DFT results

crystal & symmetry & system & method & conduction-band effective mass [m0] \\
\hline
chalcopyrite copper gallium telluride & No. 122 & uniaxially strained by +1.5% along [100] & TASK & 0.11 \\